Calculated properties

At the DFT-PBE level, a substitutional O impurity at the F site (site 4 of 4) in GaAl₂F₉ in No. 65 (substitution level 1/18) shows a M_tot per cell of 1 μ_B and a largest on-site spin moment of 0.509 μ_B.

At the PBE+rVV10L level, S substituting for N (next to 6 Al) in Al3GaN4 in Pm-3m (1 in 16) (remark: doubtful) shows a M_tot per cell of 0.338 μ_B and a largest on-site spin moment of 0.018 μ_B.

At the DFT (LDA) level, a substitutional S impurity at the As site in GaAlPAs in No. 156 (substitution level 1/9) (remark: doubtful) shows a M_tot per cell of 0.001 μ_B and a largest on-site spin moment of 0.000 μ_B.

According to DFT-PBEsol, Sb substituting for Si in SnSiO4 in I-4 (1 in 5) has a M_tot per cell of 0.926 μ_B and a largest on-site spin moment of 0.094 μ_B.

According to DFT-PBE, a substitutional N impurity at the O site (site 3 of 6) in MgZn₅O₆ in No. 156 (doped with 16.7% nitrogen) has a M_tot per cell of 0.951 μ_B and a largest on-site spin moment of 0.646 μ_B.

At the DFT-PBEsol level, a neutral Mn monovacancy in spinel MnIn₂O₄ (supercell size: 28 atoms) (remark: doubtful: the moment doesn't fit the electron count, so bands are partly filled on this k-mesh) shows a M_tot per cell of 6.341 μ_B and a largest on-site spin moment of 4.279 μ_B.

At the WC level, a neutral N monovacancy (site 1 of 4) in Sc₄AlInN₆ in No. 65 (supercell size: 24 atoms) (remark: doubtful) shows a M_tot per cell of 0.090 μ_B and a largest on-site spin moment of 0.009 μ_B.

At the r²SCAN+D3(BJ)-ATM level, a neutral Th monovacancy in Th₂N₂Se in No. 139 (supercell size: 25 atoms) (remark: doubtful: the moment doesn't fit the electron count, so bands are partly filled on this k-mesh) shows a M_tot per cell of 3.561 μ_B and a largest on-site spin moment of 0.530 μ_B.

At the DFT-PBE level, a substitutional Hg impurity at the Al site in rhombohedral perovskite BiAlO₃ (substitution level 1/8) shows a M_tot per cell of 1 μ_B and a largest on-site spin moment of 0.209 μ_B.

According to DFT-PBE, Sn substituting for Al in Al4As3P in P-43m (1 in 16) (remark: doubtful: the moment doesn't fit the electron count, so bands are partly filled on this k-mesh) has a M_tot per cell of 0.778 μ_B and a largest on-site spin moment of 0.089 μ_B.

At the PBE+D3 level, Si substituting for Ga (next to 1 As and 3 P) in InGa2PAs2 in P3m1 (25% Si) (remark: doubtful) shows a M_tot per cell of 0.097 μ_B and a largest on-site spin moment of 0.061 μ_B.

At the DFT-PBEsol level, a neutral Si monovacancy (next to 1 Nb and 3 Te) in ScSi₂NbTe₈ in No. 8 (supercell size: 36 atoms) (remark: doubtful) shows a M_tot per cell of 0.115 μ_B and a largest on-site spin moment of 0.060 μ_B.

At the DFT-PBE level, a substitutional Bi impurity at the Ge site (site 1 of 2) in SnGeSiN₄ in No. 6 (substitution level 1/4) (remark: doubtful) shows a M_tot per cell of 0.332 μ_B and a largest on-site spin moment of 0.059 μ_B.

According to DFT-PBEsol, a substitutional Sn impurity at the Al site (site 2 of 3) in ordered Al₁.₅Ga₀.₅O₃ in No. 146 (doped with 8.33% tin) has a M_tot per cell of 0.925 μ_B and a largest on-site spin moment of 0.312 μ_B.

At the WC level, neutral B on the P site in B₂NP in No. 160 (supercell size: 52 atoms) (remark: doubtful) shows a M_tot per cell of 0.015 μ_B.

At the B3LYP level, Hf substituting for Y in MgY2Se4 in Fd-3m (25% Hf) (remark: doubtful) shows a M_tot per cell of 0.250 μ_B and a largest on-site spin moment of 0.124 μ_B.

At the rev-vdW-DF2 level, a neutral W vacancy (next to 3 Se and 3 Te) in W2SeTe3 in P3m1 (24-atom cell) (remark: doubtful) shows a M_tot per cell of 0.388 μ_B and a largest on-site spin moment of 0.047 μ_B.

According to DFT-PBEsol, a neutral Zr monovacancy in ZrGeO₄ in No. 88 (supercell size: 24 atoms) (remark: doubtful: the moment doesn't fit the electron count, so bands are partly filled on this k-mesh) has a M_tot per cell of 2.817 μ_B and a largest on-site spin moment of 0.612 μ_B.

At the r²SCANh level, F substituting for O in NaNbO3 in R3c (1 in 18) (remark: doubtful) shows a M_tot per cell of 1 μ_B.

At the DFT-PBE level, a neutral Al monovacancy in ordered In₀.₅Al₀.₅N in No. 160 (supercell size: 28 atoms) shows a M_tot per cell of 3 μ_B and a largest on-site spin moment of 0.447 μ_B.

According to r²SCAN+rVV10, a neutral Ni monovacancy in NiWO₄ in No. 13 (supercell size: 24 atoms) (remark: not the ground state) has a M_tot per cell of 4 μ_B and a largest on-site spin moment of 1.432 μ_B.

At the PW91 level, neutral Na on the Lu site in Na₃CaLuSe₄ in No. 215 (supercell size: 36 atoms) shows a M_tot per cell of 2.001 μ_B and a largest on-site spin moment of 0.186 μ_B.

According to WC, neutral Mn on the Cd site in CdMnSe₂ in No. 8 (supercell size: 32 atoms) has a M_tot per cell of 5 μ_B and a largest on-site spin moment of 4.588 μ_B.

According to DFT (LDA), a neutral Mo vacancy in WMoO4 in P-6m2 (24-atom cell) has a M_tot per cell of 0.000 μ_B and a largest on-site spin moment of 0.000 μ_B.

According to DFT-PBE, a neutral Y monovacancy (site 1 of 2) in Y₂Ga₂AlInN₆ in No. 1 (supercell size: 36 atoms) has a M_tot per cell of 3 μ_B and a largest on-site spin moment of 0.541 μ_B.

At the DFT-PBEsol level, a neutral Mg monovacancy in ordered Mg₀.₅Zn₀.₅O in No. 166 (28-atom supercell under +2.4% (0001) biaxial strain ({111} of the parent cubic lattice)) shows a M_tot per cell of 2 μ_B and a largest on-site spin moment of 0.173 μ_B.

At the PBEsol+D3(BJ) level, a substitutional Se impurity at the Cl site in NaO₃Cl in No. 2 (substitution level 1/6) shows a M_tot per cell of 1 μ_B and a largest on-site spin moment of 0.272 μ_B.

At the DFT-r2SCAN level, a neutral Ce monovacancy in CeAs in No. 225 (supercell size: 32 atoms) (remark: doubtful) shows a M_tot per cell of 11.39 μ_B.

At the DFT-PBEsol level, a neutral N monovacancy (site 2 of 2) in beta-NaFeO2-type MgSiN₂ (supercell size: 32 atoms) shows a M_tot per cell of 0.999 μ_B and a largest on-site spin moment of 0.137 μ_B.

According to DFT-PBEsol, a neutral N vacancy (next to 3 Ga and 1 Si) in ZnGa6SiN8 in P-42m (32-atom cell) (remark: doubtful) has a M_tot per cell of 0.160 μ_B and a largest on-site spin moment of 0.006 μ_B.

According to DFT-PBE, N substituting for O in H4FeO2Cl2 in C2/m (12.5% N) has a M_tot per cell of 17 μ_B and a largest on-site spin moment of 3.696 μ_B.

At the PBEsol+U level, a neutral Ba monovacancy in rhombohedral BaTiO₃ (supercell size: 35 atoms) (remark: doubtful) shows a M_tot per cell of 1.911 μ_B.